Simulation summary

* the reaction Co(cyclo[C(CHCH3)CHCHCHCH])(EtCp)* → Co(EtCp)* + cyclo[C(CHCH3)CHCHCHCH]* on Co/Si-terminated CoSi2(110): RPBE//rev-vdW-DF2 (remark: this method puts whole depositions too far uphill) reaction energy (each species adsorbed separately) -2.22 eV
* the reaction CH3CH2OH* → CH3CH2O* + H* on Rh(111) precovered with 9.9 F per nm², 1.01 nm² cell: RPBE//rev-vdW-DF2 (remark: not checked against measurements) reaction energy (each species adsorbed separately) 1.10 eV
* the reaction BHF* → BH* + F* on Ir(100): rev-vdW-DF2 (remark: not checked against measurements) reaction energy (each species adsorbed separately) -0.05 eV
* HCOOH* dissociation into HCO* and OH* on Ru(0001) with 2.9 preadsorbed PF3 per nm², A = 1.02 nm²: rev-vdW-DF2 (remark: not checked against measurements) reaction energy (each species adsorbed separately) -0.40 eV
* α-cristobalite SiO2(101) with 4.9 single silanols per nm², reaction O-W(NtBu)2(NMe2)* + H → O-W(NtBu)2* + HNMe2 (ligand's removal by a hydrogen atom; following O-H* + W(NtBu)2(NMe2)2 → O-W(NtBu)2(NMe2)* + HNMe2; the grafted W is bonded to one O of the surface), 1.63 nm² cell: RPBE//r2SCAN+rVV10 (remark: not checked against measurements) reaction energy (from the separated reactants to the separated products) -0.83 eV, reaction energy (from the separated reactants to the adsorbed products, before desorption) -1.32 eV, desorption energy of the gaseous product 0.49 eV
* reaction Si3H8* → SiH3SiH2* + SiH3* on Ni/Si-terminated NiSi(111) precovered with 1.9 Me-amd per nm², 1.54 nm² cell, Me-amd: N,N'-dimethylacetamidinate: optB88-vdW//rev-vdW-DF2 (remark: not checked against measurements; the layer rearranges into a higher form than its reference, and a lower one may exist; an adsorbed state may be short-lived; it may split as it lands; the search may have missed a lower arrangement of the layer) reaction energy (each species adsorbed separately) -1.20 eV
* CH3(ad) → CH2(ad) + H(ad) on RhAl(110) (Al/Rh-terminated) with CH3 precoverage 7.9 nm⁻², A = 1.01 nm²: optB88-vdW//rev-vdW-DF2 (remark: not checked against measurements) reaction energy (each species adsorbed separately) 0.36 eV
* the reaction HfBr* → Hf* + Br* on Hf/N-terminated HfN(100): r2SCAN+rVV10//rev-vdW-DF2 (remark: this method puts whole depositions too far uphill) reaction energy (each species adsorbed separately) 0.51 eV
* reaction H2O* + O* → 2 OH* on Si-terminated HfSi(210) (axes b < c < a): RPBE//rev-vdW-DF2 (remark: not checked against measurements) reaction energy (each species adsorbed separately) -0.06 eV
* amorphous phase of HfSiO4, reaction Hf-O + H2S → Hf-SH + H-O of one molecule with one Hf-O bond, mean value for 3 representative bonds: r2SCAN+rVV10 (remark: this method missed its lab check on reaction energies; a learned potential made the glass; the search is unsure in glasses with a metal; many such bonds gave no path; at some sites the attacked bond doesn't fully break; at some sites it includes a lasting rearrangement of the glass) reaction energy (from the free gas and the empty glass, negative if favourable) 0.78 eV
* SiCl3CH3* dissociating to CH3* + SiCl3* on Si/Ti-terminated C54 TiSi2(131) in the a < b < c axis convention: r2SCAN+rVV10//rev-vdW-DF2 (remark: not checked against measurements) reaction energy (each species adsorbed separately) -0.90 eV
* hydroxylated (-111) surface of monoclinic HfO2, bearing 2.3 terminal and 2.3 bridging OH groups per square nanometre, reaction O-Si(OEt)3* + H2O → O-Si(OH)(OEt)2* + EtOH (co-reactant's ligand exchange; following O-H* + Si(OEt)4 → O-Si(OEt)3* + EtOH; the grafted Si is bonded to two O of the surface), surface supercell of 1.31 nm²: RPBE//r2SCAN+rVV10 (remark: not checked against measurements; other bonds change too) reaction energy (from the separated reactants to the separated products) -0.17 eV, reaction energy (from the separated reactants to the adsorbed products, before desorption) 0.20 eV, desorption energy of the gaseous product -0.37 eV
* the reaction Al(C2H5)2F* → Al(C2H5)F* + C2H5* on Al-terminated Ni2Al3(10-11): rev-vdW-DF2 (remark: this method puts whole depositions too far uphill) reaction energy (each species adsorbed separately) -0.29 eV
* the reaction vtms* → Si(CH3)2(CHCH2)* + CH3* on Al/Cu-terminated θ-CuAl2(101), vtms: vinyltrimethylsilane, SiC5H12: r2SCAN+rVV10//rev-vdW-DF2 (remark: not checked against measurements) reaction energy (each species adsorbed separately) 0.04 eV
* reaction Zr(CH3)2Cp2* → Zr(CH3)Cp2* + CH3* on Si-terminated ZrSi2(021) (axes c < a < b): r2SCAN+rVV10//rev-vdW-DF2 (remark: this method puts whole depositions too far uphill) reaction energy (each species adsorbed separately) -1.30 eV
* clean In-adatom InN(0001)-(2×2) surface, reaction HCl(g) → Cl* + H* (dissociative adsorption; Cl goes to the In adatom and H to the In rest atom) at an adatom and the nearest rest atom (bare In and bare In), surface supercell of 1.30 nm²: RPBE//r2SCAN+rVV10 (remark: not checked against measurements; its electronic state is in doubt; the path was followed in a higher electronic state) reaction energy (from the separated reactants to the product) -1.37 eV